DFT results

Q: What does r2SCAN ΔSCF give for an O atom (neighbours Zn at 1.94 Å (which has 3 O), In at 2.09 Å (6 O), In at 2.16 Å (6 O); 3.1 Å from the defect) at an O vacancy (charge 0; the missing O was bonded to 1 In, 1 Ga and 1 Zn; nearest metals Zn at 1.5 Å, Ga at 1.7 Å, In at 2.7 Å, Zn at 3.2 Å and Zn at 3.4 Å) in amorphous In-Ga-Zn oxide (In:Ga:Zn = 5:1:6) (remark: not checked against measurements; a learned potential made the glass; it may ionize in a larger cell)?
A: The O 1s core-level binding energy shift relative to the O average in the defect-free film is -1.26 eV.

Q: What does DD-RSH-CAM give for Mo on Hf's site in HfO2 (Pca21)?
A: The distance between Mo and its nearest neighbor O in the +2 charge state is 1.76 Å, the Δr(Mo) from the lattice site, q = +2 is 0.03 Å, the distance between Mo and its nearest neighbor O in the +1 charge state is 1.89 Å, the Δr(Mo) from the lattice site, q = +1 is 0.03 Å, the distance between Mo and its nearest neighbor O in the 0 charge state is 2.02 Å and the Δr(Mo) from the lattice site, q = 0 is 0.05 Å.

Q: What does DFT-r2SCAN give for V_O+H+F near the interface of amorphous HfO2 on amorphous InGa3Zn2O8 (depth in a-InGa3Zn2O8 = 0.7 Å, relative to interface 1) (remark: one site in one model; a nearby site is lower; a lower state of another sort isn't counted; a lower structure may be missing; not checked against measurements)?
A: The binding energy (positive if bound) relative to a free H atom and a free F atom (charge +2 before and after) is 7.38 eV, the binding energy (positive if bound) relative to a free H atom and a free F atom (Fermi level at the VBM of amorphous InGa3Zn2O8) is 7.38 eV, the binding energy (positive if bound) relative to a free H atom and a free F atom (Fermi level at mid-gap of amorphous InGa3Zn2O8) is 7.38 eV and the binding energy (positive if bound) relative to a free H atom and a free F atom (Fermi level at the CBM of amorphous InGa3Zn2O8) is 7.38 eV.

Q: What does ωB97M-V//r2SCAN+rVV10 give for HexSH adsorbed on Si(100)-(2×1), with one H on each dimer atom (coverage 0.85 per nm², intact) (remark: not checked against measurements)?
A: The adsorption energy E_ads (negative = exothermic) is -0.59 eV.

Task: estimate the DFT (LDA) result for polar orthorhombic (Pca21) ZrO2 with Ca on 3.12% of the cation sites and compensating vacancies on 1.56% of the O sites ((001) film at +2% biaxial strain, one quasi-random Zr31CaO63 cell) (remark: not checked against measurements).
Answer: unit-cell edge length a 5.318 Å, cell parameter b 5.120 Å and c 4.983 Å

Q: What does LAK on r2SCAN geometries give for an O atom (bonded to 1 Ga and 3 Zn at 1.82 to 2.02 Å) in amorphous In-Ga-Zn-O (In:Ga:Zn = 1:3:2) (quenched structure 2, no defects) (remark: such values missed their lab check; a learned potential made the glass)?
A: The ¹⁷O quadrupolar coupling constant C_Q is -2.75 MHz.

Q: What does rev-vdW-DF2 give for the reaction Ti(NH)Br* → Ti(HBr)N* on N/Ti-terminated TiN(100)?
A: The nitrogen-hydrogen distance in the activated complex (bond being broken) is 3.16 Å, the Br–H distance in the transition state, forming bond is 1.45 Å, the rigid-slab imaginary frequency at the first-order saddle point, given as a positive number is 34 cm-1, the net QTAIM charge on the adsorbate in the transition state is -0.10 e and the change in forward activation energy on including zero-point energy is -0.11 eV.

Q: What does DD-r2SCAN give for Ga on Ge's site in rutile GeO2 (P42/mnm) (in its lowest form at each charge) (remark: not checked against measurements)?
A: The lowest principal elastic dipole moment at charge -1 and E_F = E_v (positive sign: defect expands the lattice) is 2.4 eV, the second-largest principal value of the elastic dipole tensor P_ij at q = -1 with the Fermi level at the valence band edge (positive sign for expansion) is 6.4 eV and the largest principal value of the elastic dipole tensor in charge state -1 with the Fermi level at the VBM (positive for lattice expansion) is 7.8 eV.